First-principles data

Calculations on HfV2O6 [C2/m, no. 12] with r²SCAN+U+rVV10 yield a formation energy of -2.86 eV per atom. With r²SCAN+D4, we obtain for antimony sulfide iodide [P-3m1, no. 164] a net magnetic moment of 0.00 μB per atom. Calculations on Sc2GaAlO6 [P21/c] with HSE06+D3 yield a computed least direct gap of 6.82 eV, a computed band gap with spin-orbit coupling of 6.75 eV, a density of 5.00 g/cm³ and an energy above competing phases of 25 meV/atom. As measured, In (I4/mmm) has a cohesive energy of 2.52 eV per atom (0 K). As measured, In (face-centred tetragonal, I4/mmm) has a density of 7.31 g/cm³ (293 K). With r²SCAN+rVV10, we obtain for indium [Cmcm, no. 63] a density of 7.21 g/cm³, an energy above competing phases of 16 meV/atom, a cohesive energy of 2.64 eV/atom and a states at Fermi level of 0.41 per eV per atom. Calculations on Zr3Pt2N2 [R-3m, no. 166] with DFT (r2SCAN) yield a density of 11.12 g/cm³, a cohesive energy of 6.74 eV/atom and a states at Fermi level of 0.531 per eV per atom. Calculations on a hydrogen interstitial defect (H_i) in zirconium(IV) nitride [C2/m, no. 12] with DFT (r2SCAN) (remark: may include the filling of a band) yield a binding energy of one added H atom of -0.08 eV. With DFT (r2SCAN), we obtain for Li3Cu2Al5S10 [I-42d, no. 122] a formation energy of -1.27 eV per atom. Calculations on CdHfN2 [R-3m, no. 166] with r²SCAN+rVV10 yield a formation energy of -1.04 eV per atom. With r²SCAN+rVV10, we obtain for ZnBe3Se4 [Amm2, no. 38] a density of 4.61 g/cm³, an energy above competing phases of 29 meV/atom and a cohesive energy of 3.90 eV/atom. Calculations on InAlO3 [Pnma, no. 62] with DFT (r2SCAN) yield a volume of 11.9 Å³ per atom. Calculations on a vacancy on the phosphorus sublattice (V_P) in CuIn3P2S2 [P-4m2, no. 115] with the study of a defect in HSE06 (with r²SCAN's lattice and size correction) yield a defect's acceptor level by HSE06, above the valence-band top of 0.52 eV, a distance of the anion vacancy's deepest level from a band edge, by HSE06 of 0.52 eV and a defect's donor level by HSE06, below the conduction-band bottom of 0.56 eV. With DFT (r2SCAN), we obtain for BiGaTeO6 [P-31c, no. 163] a net magnetic moment of 0.00 μB per atom. Calculations on Au2Ti2Ta2N3 [R-3m, no. 166] with DFT (r2SCAN) yield a largest atomic moment of 0.58 μB, a magnetisation of 0.00 T, a size of the spin polarisation at Fermi level of 0.00 % and a lead of parallel spins over the best other order of -14 meV per magnetic atom. Calculations on a (110)-oriented surface of Ho2MgGeO6 [Pmc2_1, no. 26] with band alignment (HSE06, as a correction to r²SCAN) (remark: 4f levels left out) yield a barrier for electrons from GaAs by HSE06 of 1.27 eV, a barrier for holes from GaAs by HSE06 of 1.73 eV and a limiting barrier from GaAs by HSE06 at the most stable face of 1.27 eV. Calculations on Hg4Te3S [P-4m2, no. 115] with r²SCAN+rVV10 yield a formation energy of -0.15 eV per atom. With DFT (PBEsol), we obtain for a neutral vacancy on the nitrogen sublattice (V_N) in Ti11Mo5N15 [P4mm, no. 99] (N-rich chemical potentials) a formation energy of 0.36 eV. With DFT (r2SCAN), we obtain for Sc5Co4Ni4Si2 [I41/a] a net magnetic moment of 0.24 μB per atom. Calculations on a (102)-oriented surface of Zr6RuO [P-1, no. 2] with DFT (r2SCAN) yield a work function of 3.56 eV. With DFT (r2SCAN), we obtain for Co12Zn3InN3 [P4mm, no. 99] (remark: the magnetic order is undecided) a largest atomic moment of 1.93 μB, a magnetisation of 0.00 T, a size of the spin polarisation at Fermi level of 0.00 % and a lead of parallel spins over the best other order of -9 meV per magnetic atom. Calculations on LiCaLuMg3N4 [Pc, no. 7] with hybrid DFT (HSE06) yield a computed least direct gap of 3.47 eV and a computed band gap with spin-orbit coupling of 3.46 eV. Calculations on the (110) surface of LaSi2 [P42/mmc] with DFT (r2SCAN) yield a surface energy of 0.80 J/m². Calculations on Cu2ZnSnTe3Se [Cm, no. 8] with hybrid DFT (HSE06) yield a computed band gap of 0.40 eV. With DFT (r2SCAN), we obtain for LaNiGe3 [I4mm] a bulk modulus of 99 GPa. Calculations on Zr3Ni12In [P-4m2, no. 115] with DFT (r2SCAN) yield a volume of 12.8 Å³ per atom. Calculations on rhenium tetrabromide [C2/m, no. 12] with hybrid DFT (HSE06) yield a computed least direct gap of 1.77 eV and a computed band gap with spin-orbit coupling of 1.46 eV. With DFT (r2SCAN), we obtain for Fe8AuB8 [Pmmn, no. 59] a formation energy of -0.22 eV per atom. With DFT (r2SCAN), we obtain for MoSi2O7 [Cc, no. 9] a volume of 14.7 Å³ per atom. With DFT (r2SCAN), we obtain for MnAuTe4 [P2_1/c, no. 14] a density of 7.66 g/cm³, an energy above competing phases of 66 meV/atom, a cohesive energy of 2.80 eV/atom and a states at Fermi level of 0.37 per eV per atom. With DFT (r2SCAN), we obtain for a neutral vacancy on the cadmium sublattice (V_Cd) in BaCd4Al12S21 [Fmm2, no. 42] (Cd-rich chemical potentials) a formation energy of -0.20 eV. With r²SCAN+rVV10, we obtain for a (010)-oriented surface of K2Cd3Te4 [C2/c, no. 15] a surface energy of 0.32 J/m². Calculations on Zn5SbO7F [Imm2, no. 44] with hybrid DFT (HSE06) yield a computed band gap of 3.11 eV. With hybrid DFT (HSE06), we obtain for Ca2MgTaO5F [Pc] a computed least direct gap of 6.31 eV.